| crystal | space group | system | theory | remark | overall reaction energy, normalized per atom removed [eV] |
|---|---|---|---|---|---|
| AlF3 bulk | R-3c | etch reaction AlF3(s) + NMe3(g) → AlF3(NMe3)(g) | HSE06-D3(BJ)//r2SCAN+rVV10 | only r2SCAN+rVV10 has a lab check's verdict | 1.13 |
| F-terminated α-Al2O3(0001) (15.3 F/nm²) | - | reaction Al* + 3 F* + H(Me2amd)(g) → Al vacancy + AlF2(Me2amd)(g) + HF(g) (Me2amd = N,N'-dimethylacetamidinate) at a top Al atom (originally bonded to 3 O and 3 F), 1.37 nm² cell | r2SCAN+rVV10 | this method missed its lab check on which materials etch | 4.44 |
| β-ZrF4(100) with one ZrF4 adunit | - | reaction Zr* + 4 F* + 2 Hhfac(g) → ZrF2(hfac)2(g) + 2 HF(g) at the added Zr atom (originally bonded to 6 F), 1.54 nm² cell | HSE06-D3(BJ)//r2SCAN+rVV10 | r2SCAN+rVV10 missed its lab check on which materials etch | 1.29 |